First-principles data

ordered PtSe₀.₂₅S₀.₇₅ [No. 121] | optB88-vdW | maximum phonon frequency at Γ (simulation cell): 426.7 1/cm | mixing enthalpy with respect to P42/mmc PtS and P42/mmc PtSe: 18.54 meV atom⁻¹
Rb₃AlGa₂Bi₃H₃ [No. 146] | r²SCAN (remark: doubtful) | maximum phonon frequency at Γ (simulation cell): 1609 1/cm